First-principles data

Formula  Symmetry  System  Theory  Remark  Result
gaseous GeCl3Br  -  name: bromotrichlorogermane  ωB97M-V//ωB97X-D3(BJ)  -  change in the cation's energy on relaxing from the neutral's geometry -0.57 eV; change in the anion's energy on relaxing from the neutral's geometry -1.21 eV
gaseous V(SH)4⁻  -  triplet, anion of: tetrakis(sulfanyl)vanadium  ωB97X-D3(BJ)  -  zero-point energy 0.987 eV
columbium (Nb)  Im-3m  in tension along [110], other stresses relaxed  PBEsol  past the first instability in r2SCAN  true tensile stress (at 45% tensile strain) 29.5 GPa; true tensile stress (at 47.5% tensile strain) 29.0 GPa
wurtzite AlN with C and O substituting for 4.17% and 4.17% of the anions, respectively  -  stress-free, Al48C2N44O2 cell  LDA  -  static permittivity perpendicular to c (at fixed strain) 8.27; static permittivity along c (at fixed strain) 10.01
the gas-phase reaction AlH2(NEtMe) → AlH + HNEtMe  -  -  transition-state theory on r²SCAN-D4//PBE0-D3(BJ)  not checked against measurements; the program warned about an electronic state  log10 of the high-pressure rate constant in s⁻¹ (200 °C) -15.6; log10 of the high-pressure rate constant in s⁻¹ (300 °C) -10.6; log10 of the high-pressure rate constant in s⁻¹ (400 °C) -7.0
clean Mo(110) vs. amorphous TiO₂ with 4.1 OH/nm²  -  initial uptake of bis(acetylacetonato)dioxomolybdenum with no inhibitor, precursor at 10 Pa  transition-state theory on r²SCAN+rVV10 (no better than guessing on published processes)  this method missed its lab check on sticking probabilities; first steps on ideal surfaces, not a film's selectivity; one patch of a glass that a learned potential made; this approach missed its lab check on selectivity; uptake on Mo(110) may be too high  log10 of the uptake rate on Mo(110) over that on TiO2 (150 °C) 0.0; log10 of the uptake rate on Mo(110) over that on TiO2 (250 °C) 0.2; log10 of the uptake rate on Mo(110) over that on TiO2 (350 °C) 1.1
alpha-quartz SiO2  P3221  S on O's site, in its lowest form at each charge  r2SCAN  not checked against measurements  relaxation volume (charge +1, Fermi level at the valence band top) 12.3 Å³; relaxation volume (charge +1, Fermi level at the conduction band bottom) 27.2 Å³
zinc-blende aluminum monophosphide  -  Zr substituting for Al (ZrAl), with the pure elements as reservoirs  r²SCAN with HSE06 band edges  not checked against measurements  formation energy with Fermi level in mid gap 0.46 eV; most stable charge with Fermi level in mid gap 1 e